First-principles data

DFT-r2SCAN predicts that ordered Hf0.5Zr0.5C [P4/mmm] has a states at the Fermi level per eV per atom of its element (Hf 5d) of 0.075, a states at the Fermi level per eV per atom of its element (Zr 4d) of 0.080 and a states at the Fermi level per eV per atom of its element (C 2p) of 0.16.